First-principles data

* InGaZnO4 with an amorphous structure, Ga atom (bonded to 4 O; 2.67 Å from the defect) at an O vacancy holding two H (charge +2; as one H on metal and a hydroxyl; the missing O was bonded to 3 In and 1 Zn; nearest metals In at 2.0 Å, In at 2.3 Å, In at 2.4 Å, Zn at 2.4 Å and Zn at 3.0 Å): LAK on r²SCAN geometries (remark: such values missed their lab check; a learned potential made the glass) quadrupole interaction constant C_Q of the ⁷¹Ga nucleus 18.7 MHz
* OH-covered Cu2O(100) (5.6 bridging OH per nm²), a model for native Cu oxide, reaction O-H* + Ru(C6H6)(chd) → O-Ru(C6H6)(chd·H)* (Ru(C6H6)(chd) = (benzene)(1,3-cyclohexadiene)ruthenium), 1.43 nm² cell, gas at 10 Pa: transition-state theory on HSE06-D3(BJ)//r²SCAN+rVV10 (remark: r2SCAN+rVV10 missed its lab check on sticking probabilities; a lower path may exist; with estimated vibrations) log10 of the surface reaction rate constant relative to the adsorbed state, k in s⁻¹, T = 250 °C -4.5
* gas-phase electron–SeOCl collision process yielding the SeCl⁺ fragment ion, a neutral O atom and 2 free electrons: ωB97M-V//ωB97X-D3(BJ) (remark: not checked against measurements) thermochemical onset at 0 K 13.17 eV
* La-substituted wurtzite Al0.75Sc0.25N (8.33% cation-site substitution), (0001) film at -3% biaxial strain, one quasi-random Al32Sc12La4N48 cell, uniform polarization reversal through the layered hexagonal structure: DFT-LDA (remark: not checked against measurements) E_reversed − E_initial (dopants fixed in place) 17.7 meV per formula unit, Ps = ΔP/2 along the c axis 128.1 μC/cm²
* elementary step *Al(CH3CH(CH2)CH3)3Cl → *Al(CH3CH(CH2)CH3)3 + *Cl over the Al-terminated Al3Ti (110) facet: r²SCAN+rVV10//rev-vdW-DF2 (remark: the same calculation in rev-vdW-DF2 missed its lab check; only an estimate, as no saddle converged) reaction barrier measured from the adsorbed reactant 0.54 eV
* 5-layer stack of BN in Ab Ca Bc Ca Ac stacking, sites lettered from the bottom, anions in capitals: HSE06 on r²SCAN+rVV10 geometries (remark: not checked against measurements) atom-averaged electrostatic potential of layer 2 minus that of layer 1 (counting from the bottom) -91.3 mV, atom-averaged electrostatic potential of layer 3 minus that of layer 2 (counting from the bottom) -113.5 mV, atom-averaged electrostatic potential of layer 4 minus that of layer 3 (counting from the bottom) 112.2 mV, atom-averaged electrostatic potential of layer 5 minus that of layer 4 (counting from the bottom) -19.0 mV
* a free-standing (100) film of 6 cation layers cut from polar orthorhombic (Pca21) Hf0.5Zr0.5O2, polar axis c, Hf and Zr in alternate planes, 1×2 cell, bare, doped with 1 Ge for Hf per 51 Å² cell, dopants in the outermost cation layer at the face with the lower vacuum level before doping: one-shot HSE06 on r²SCAN+rVV10 orbitals and geometries (remark: not checked against measurements; the doped film is only metastable; the k-mesh can miss a band edge) ionisation energy (face with the higher vacuum level before doping) 8.36 eV, ionisation energy (face with the lower vacuum level before doping) 8.09 eV, electron affinity (face with the higher vacuum level before doping) 2.99 eV, electron affinity (face with the lower vacuum level before doping) 2.73 eV, calculated electronic band gap (counting any surface states) 5.36 eV
* monoclinic hafnium oxide, substitutional As on the O site (As_O), threefold O site, charge -1, As relaxed off the site, no free-carrier scattering, 1e20 defects/cm³, averaged over directions: r²SCAN + T-matrix and Boltzmann transport (remark: this method missed its lab check on dopants that give free carriers; the defect's scattering is probably a little low; the host's anharmonic force constants fit less well than usual) lattice thermal conductivity at 300 K with a boundary scattering length of 20 nm 4.32 W m⁻¹ K⁻¹, lattice thermal conductivity at 300 K with a boundary scattering length of 100 nm 6.13 W m⁻¹ K⁻¹, lattice thermal conductivity at 300 K with a boundary scattering length of 1000 nm 8.30 W m⁻¹ K⁻¹